Computed values

Sr-Au-Ga compound SrAu2Ga2 (Cmme), Ga-site Hg (Hg_Ga) (5-fold site), 1 in 12
functional: GAM
DOS near EF (about ±0.4 eV): 0.451 states/eV per atom

bismuth indium selenide BiIn3Se6 (P21/m), (010)-oriented surface, 8.3 Å film
functional: PBEsol
E_vac − E_VBM: 5.79 eV

titanium(II) sulfide (P63/mmc), Ti-site Sc (Sc_Ti), 1 in 18
functional: r2SCAN
energy of substitution: -0.63 eV

Ti-V-Cr compound TiV2Cr (P4/mmm), neutral vanadium on the Cr site, 32-atom cell, from the pure elements
functional: HSE06
remark: doubtful: it includes the strain energy of another functional's geometry
E_form: -0.81 eV

Sr2H3B5O11 (C2), O-site F (F_O) (site 6 of 6), 1 in 22
functional: HSE06
unit-cell parameter a: 10.67 angstrom
unit cell dimension b: 8.058 angstrom
c-axis length: 6.474 angstrom
average of the 2 shortest interatomic distances from the doping site: 1.805 angstrom
volume change per atom: 5.267 %

LaH2I (R-3m), isolated sheet, 1 layer
functional: HSE06+D3
energy of cleavage: 0.17 J/m2

(110)-oriented strontium tungstate surface (Cmc21), 11.2 Å film
functional: HISS
remark: doubtful: the cells may differ in a second way, such as a distortion that only some of them made, so their differences needn't come from the stated change
E_vac − E_VBM: 7.75 eV

Y-Mn-Ga compound Y2MnGa3 (P63/mmc), (10-10)-oriented surface, 9.5 Å film
functional: r²SCAN+rVV10
remark: doubtful: it includes the strain energy of another functional's geometry
γ_surf: 1.32 J/m2

beryllium cadmium zinc telluride BeCdZnTe3 (P3m1), (11-20)-oriented surface, 6.4 Å film
functional: PBEsol
computed Eg (direct): 1.732 eV

yttrium aluminum nitride Y3AlN (Pm-3m), Al-site Si (Si_Al), 1 in 8
functional: optB88-vdW
DOS near EF (about ±0.4 eV): 0.415 states/eV per atom

2H-tungsten telluride, W-site Li (Li_W), 1 in 8
functional: PBEsol
computed HOMO-LUMO energy gap ΔEHL: 0.000 eV

Cd2MnSbO6 (C2/m), Cd-site Bi (Bi_Cd), 1 in 8
functional: PBEsol
remark: not the ground state
computed HOMO-LUMO energy gap ΔEHL: 0.000 eV

Ni-In compound Ni3In4 (C2/m), (001)-oriented surface, 4.9 Å film
functional: BLYP
remark: doubtful: the average over energy may be far from the value at the Fermi level itself, and can even change the other way
DOS near EF (about ±0.2 eV): 0.589 states/eV per atom

YFeF6 (Fm-3m), (110) surface, 8.7 Å film
functional: HSE06
E_vac − E_VBM: 8.00 eV

Ni4MnFe3 (I4/mmm)
functional: LDA
DOS near EF (about ±0.4 eV): 1.192 states/eV per atom
spin polarisation near the Fermi level: 15.51 %
Voigt–Reuss–Hill shear modulus: 118.9 GPa
Young's modulus E in the Hill approximation: 305.4 GPa
maximum zone-centre vibrational frequency of the computational cell: 330.3 cm⁻¹
max. atomic spin moment ms: 2.398 μB

CaPtGa (P-6m2), neutral Pt-on-Ga antisite, 36-atom cell, from the pure elements
functional: optB86b-vdW
remark: doubtful: it includes the strain energy of another functional's geometry
E_form: 0.18 eV